{"compound": "splitting of surface-bound CH2C(O)CHCCH into surface-bound CH2CCHCCH and O on the Al/Ir-terminated (110) face of IrAl already carrying 11.7 adsorbed aluminum atoms per square nanometer", "system": "A = 1.02 nm²", "method": "rev-vdW-DF2", "remark": "this method missed its lab check on clean surfaces' barriers; the surface itself rearranges", "E_a from the adsorbed reactant [eV]": 1.29}
{"compound": "4H-silicon carbide", "space_group": "P6_3mc", "system": "Sc_Si–C_i pair, 4H polytype, charge 0, spin 1/2, on the quasi-cubic site of Si, about Cs symmetry, nucleus: Si with 4 C at 1.83 to 1.95 Å, 4.6 Å from the atom with the most spin", "method": "DFT-HSE06", "site spin magnetisation (Voronoi-cell integration) [electrons]": 0.010, "s contribution to the site's PAW-sphere spin magnetisation [electrons]": 0.002, "PAW-sphere p spin population of the atom [electrons]": 0.004, "N_d↑ − N_d↓ in the atom's PAW sphere [electrons]": 0.003}
{"compound": "OH-terminated α-Al2O3(1-102) with terminal and bridging OH densities of 4.1 and 4.1 nm⁻², respectively", "system": "surface Al atom (bonded to 5 O, and to Cl of the adsorbate; 1.6 Å below the adsorbate-free surface's top heavy atom) beside reacted SiCl4 (split into Cl3Si (on O) and Cl (on Al)), coverage = 0.82/nm2", "method": "r²SCAN ΔSCF on r²SCAN+rVV10 geometries", "remark": "its lab check passed, but had no case like this; other products may be lower", "aluminum 2p3/2 core-electron binding energy shift (ΔCEBE) from the same level in the substrate [eV]": 0.30, "ΔBE_initial(Al 2p3/2) vs. substrate peak [eV]": 0.24, "final-state component of the Al 2p3/2 CLS (referenced to the substrate line) [eV]": 0.06}
{"compound": "the reaction HCOOH* → CHOH* + O* on Rh(211) precovered with 2.8 CH2CHCH2 per nm²", "system": "1.07 nm² cell", "method": "harmonic transition-state theory on RPBE//rev-vdW-DF2", "remark": "the layer rearranges into a higher form than its reference, and a lower one may exist; the barrier may be too high, as the path starts above the reactants' lowest state", "log10 k_b (s⁻¹ per site, unit coverages) at 300 °C": 4.5}
{"compound": "non-crystalline In-Ga oxide of metal composition In:Ga = 3:1", "system": "O atom (bonded to 2 In and 1 Ga; 3.45 Å from the defect) at interstitial H (charge -1; as a hydroxyl; nearest metals Ga at 2.4 Å, In at 2.4 Å, In at 2.5 Å, In at 2.7 Å and In at 3.5 Å)", "method": "DFT-r2SCAN", "remark": "such values missed their lab check; a learned potential made the glass; metals trap two of the electrons, and in HSE06 such forms are almost never as stable as charge +1; includes a lasting rearrangement of the glass", "oxygen-17 quadrupolar coupling C_Q [MHz]": 5.29, "asymmetry parameter η of the electric field gradient tensor": 0.19}
{"compound": "amorphous oxide with a metal composition of In:Ga:Zn = 1:1:2", "system": "In atom (neighbours O at 2.10, 2.12, 2.23, 2.24 and 2.26 Å; nearest metal Ga at 3.11 Å; 1.98 Å from the defect) at an O vacancy with one H 3.6 Å away (charge 0; as H on metal; the missing O was bonded to 1 In, 1 Ga and 2 Zn; the metals nearest to the vacant site are In at 2.0 Å, In at 2.0 Å, Zn at 2.1 Å, Ga at 2.6 Å and Zn at 3.3 Å)", "method": "DFT-r2SCAN", "remark": "a learned potential made the glass; it may ionize in a larger cell; this form is never the stable one in HSE06", "atomic s spin population ρ_s in the PAW sphere [electrons]": 0.044, "atomic p spin population (PAW sphere) [electrons]": 0.029, "atomic d spin population ρ_d within the PAW radius [electrons]": 0.009}
{"compound": "180°-rotated stack of monolayer MgCl2 on monolayer ZrS2 with AbC CbA registry", "system": "registry given bottom first, anions in caps, strained to a shared lattice constant a", "method": "r²SCAN+rVV10", "remark": "not checked against measurements", "stacking energy with respect to AbC AcB [meV per unit cell]": 56.45, "perpendicular distance between facing atomic planes of neighbouring layers [Å]": 3.657, "potential step (top vacuum minus bottom vacuum) [mV]": 89.4}
{"compound": "Mo", "space_group": "Im-3m", "system": "ordered alloy with Au on 1 of 16 Mo sites, neutral Mo15Au cell of symmetry Pm-3m, in tension along [100], other stresses relaxed", "method": "DFT-r2SCAN", "transverse strain along [010] at 12.5% tensile strain [%]": -3.9, "transverse strain along [010] at 15% tensile strain [%]": -4.9}
{"compound": "Pt(CH3)2(CO)2 adsorbed on Si-terminated PtSi(011) (axes b < a < c) carrying 17.7 preadsorbed Pt per nm²", "system": "A = 1.58 nm²", "method": "rev-vdW-DF2", "remark": "this method missed its lab check on clean surfaces; an adsorbed state may be short-lived; it may split as it lands", "adsorbate binding energy (negative = attractive) [eV]": -2.49}
{"compound": "a free-standing (100) film of 8 cation layers cut from tetragonal (P42/nmc) Hf0.5Zr0.5O2", "system": "indexed on a 3.6 × 3.6 × 5.2 Å cell, Hf and Zr in alternate planes, with 1 × (O replaced by 2 Cl) on each face per 37 Å² cell", "method": "r²SCAN+rVV10", "remark": "not checked against measurements", "bond length averaged over cation layer 1 as counted from each of the two surfaces [Å]": 2.156, "bond length averaged over cation layer 2 as counted from each of the two surfaces [Å]": 2.167, "bond length averaged over cation layer 3 as counted from each of the two surfaces [Å]": 2.159, "bond length averaged over cation layer 4 as counted from each of the two surfaces [Å]": 2.158}
{"compound": "β-Si3N4(0001) (NH2: 6.0 nm⁻², NH: 6.0 nm⁻²)", "system": "band of the rock of CH3 bonded to C (mixed with the rock of CH2 bonded to C and N; the lower in wavenumber of 2 such; one mode per cell) at the reacting site before the step N-Hf(NH2)(NEtMe)2* + NH3 → N-Hf(NH2)2(NEtMe)* + HNEtMe (earlier: Hf(NEtMe)4 binds at N-H and loses NEtMe as HNEtMe, then NH3 replaces the grafted group's NEtMe with NH2, releasing HNEtMe), simulation cell of 1.5 nm²", "method": "rev-vdW-DF2", "remark": "such values missed their lab check in r2SCAN+rVV10", "wave number (harmonic) [1/cm]": 773}
{"compound": "clean monoclinic HfO2 (-111) surface", "system": "reaction TaCl5 → TaCl4* + Cl* (dissociative adsorption), simulation cell of area 1.31 nm²", "method": "rev-vdW-DF2//r²SCAN+rVV10", "remark": "not checked against measurements", "adsorption energy E_ads of the reactant (negative = exothermic) [eV]": -3.05, "E_rxn of the product vs. separated reactants [eV]": -3.15, "reaction energy referenced to the separated reactants, for the most favourable site found [eV]": -3.37}